Crystal, Symmetry, System, Method, Result
V3NbNi2, P4/mmm, -, SevenNet-l3i5 (machine-learned potential), elastic constant C44 51.35 GPa; Poisson's ratio (Voigt–Reuss–Hill average) 0.407
CSe2, P42/mnm, at 2 GPa, LDA, calculated band-gap energy 1.62 eV
CsRbPdSi2, P3m1, -, vdW-DF-C09, enthalpy of formation 0.01 eV/atom
Zr2IrNiGe4, Pm, [001] axis strained uniaxially by +3%, r²SCAN, volume per atom 17.4 Å3/atom
Ag5Al4, P-1, [001] axis strained uniaxially by +0.75%, SevenNet-0 (machine-learned potential), volume per atom 17.0 Å3/atom
LiMgBN2, I-4m2, -, GGA-PBEsol, elastic constant C13 65.59 GPa; elastic constant C33 167.7 GPa; elastic constant C44 9.84 GPa; Poisson's ratio (Voigt–Reuss–Hill average) 0.370; v_L (polycrystal) 7.903 km/s; aggregate shear-wave velocity V_S 3.593 km/s
BaPb3, R-3m, -, optB88-vdW, volume per atom 36.7 Å3/atom
Ti6C3S2, C2/m, -1% equibiaxial strain in (100), MACE-MPA-0 (machine-learned potential), elastic strain energy 2.233 meV atom⁻¹; mean biaxial stress (tension positive) -2.792 GPa
Na3Ag3As2, R-3m, [1-100] axis strained uniaxially by +3.6%, B1WC, calculated band-gap energy 1.04 eV
Co3Ni, P63/mmc, [1-100] axis strained uniaxially by -2.4%, GGA-PBEsol, volume per atom 10.2 Å3/atom
Cu4Zn5, I4/mmm, -, SOGGA, DOS near E_F (about ±0.2 eV) 0.215 states/eV per atom
Sr2Sc2O5, Pbam, pressurized to 6 GPa, HSE, calculated direct band gap 4.444 eV